DFT results

compound, symmetry, system, functional, remark, result
non-crystalline InGaZnO4 formed by cooling at 270 kelvin per picosecond, -, "O atom (neighbours Ga at 1.86 Å (which has 4 O), Zn at 2.05 Å (5 O), Ga at 2.06 Å (3 O), In at 2.36 Å (5 O); 2.63 Å from the defect) at an O vacancy (charge 0; the missing O was bonded to 2 In, 1 Ga and 1 Zn; nearest metals Ga at 1.5 Å, Zn at 2.2 Å, In at 2.3 Å, In at 2.8 Å and Ga at 3.3 Å), broadening = 1 eV, energy calibrated to expt. ZnO peak", r²SCAN with a full core hole, not checked against measurements; a learned potential made the glass, O K-edge absorption cross section at the 1st of 3 peaks 0.82 Mb; O K-edge absorption cross section at the 2nd of 3 peaks 1.03 Mb; maximum cross-section of the 3rd of 3 peaks in the O K-edge absorption spectrum 0.67 Mb
amorphous Ga2O3, -, "Ga atom (bonded to 4 O at 1.83 to 1.87 Å) (the higher in coupling of 2 such), defect-free, quenched sample 6", r²SCAN with semicore states, such values missed their lab check; a learned potential made the glass, ⁷¹Ga C_Q -13.6 MHz
ordered Mg0.75Cd0.25Te, "P-43m, #215", "As at the Mg position (As_{Mg}), ordered phase of the alloy", r²SCAN+rVV10, -, "number of unpaired electrons (q = +1) 0.0; number of unpaired electrons (q = 0) 1; number of unpaired electrons (q = -1) 0.0; number of unpaired electrons (q = -2) 1; m_loc(As), q = 0, PAW-sphere projection 0.33 μB; m_loc(As), q = -2, PAW-sphere projection 0.33 μB"
HNMe2 adsorbed on bare β-Si3N4(10-10), -, molecularly adsorbed at 0.76 per nm², r²SCAN+rVV10, a bond of the surface opens, net Bader charge of the adsorbate 0.06 e; shift in the local vacuum level above the surface upon adsorption -1.47 eV
α-Al2O3, R-3c, "Ga on Al's site next to interstitial H, net spin 0 μB at charge +1 and 1 μB at charge 0, in a metastable form at charge +1", DD-r²SCAN + one-dimensional multiphonon theory with HSE06 coupling, "one charge is never the lowest (negative U); one vibration describes it poorly; from an extrapolated curve; other routes probably dominate; such values missed their lab check badly, and real capture can be far faster", "electron-capture cross section of the +1 charge state at 300 K, direct multiphonon process 1.6e-16 cm²"
Zn diffusion in bulk Rh, -, -, r2SCAN, this method missed its lab check, E_m of the substitutional Zn–Rh vacancy pair 1.70 eV
TMS-functionalized α-cristobalite SiO2(101) with 2.4 O-TMS and 2.4 OH per nm², -, "C atom (in a molecule with no bond to the surface; bonded to 3 H and C; one of 8 alike) of intact adsorbed Hf(NEt2)4, coverage = 0.61/nm2", r²SCAN ΔSCF on r²SCAN+rVV10 geometries, "its lab check passed, but had no case like this; one of several forms of this termination", "E_B(C 1s) (adsorbate-free surface E_vac = 0, calibrated to one experimental line) 289.38 eV"
Cl interstitial in amorphous Ga-Zn-O (Ga:Zn = 1:1), -, "charge -1, as a chloride ion, with Cl bonded to Zn at 2.34 Å, Zn at 2.34 Å", r2SCAN, a learned potential made the glass, highest harmonic wavenumber of the defect with the host atoms frozen 293 1/cm; Bader effective charge of that Cl -0.67 e